DFT results

Compound & Space group & Functional & Heat of formation [eV per atom] \\
\hline
RuIr4 intermetallic & #87 & DFT-r2SCAN & -0.03 \\
Hf2N2Te & #71 & DFT-r2SCAN & -1.64 \\
Mn3FeZnAl3 intermetallic & #99 & DFT-r2SCAN & -0.23 \\
La5Ta2O12 & C2/m & PBE0 & -3.44 \\
Nb5GaGe3 (niobium gallium germanide) & #193 & DFT-r2SCAN & -0.48 \\
Ni13Pd5In6N4 (nickel palladium indium nitride) & #123 & DFT-r2SCAN & -0.21 \\
MgTcSi62 (magnesium technetium silicide) & #160 & DFT-r2SCAN & 0.06 \\
Cs2AgVS4 (cesium silver vanadium sulfide) & #70 & r2SCAN+rVV10 & -1.15 \\
RbLi2Sc3O6 (rubidium lithium scandium oxide) & #194 & r2SCAN+rVV10 & -3.16 \\
CaY2PN4F & I4/mcm & DFT-r2SCAN & -1.96 \\
La2Au5Ge3 (lanthanum gold germanide) & #72 & DFT-r2SCAN & -0.64 \\
TiAl2Si (titanium aluminum silicide) & #119 & DFT-r2SCAN & -0.42 \\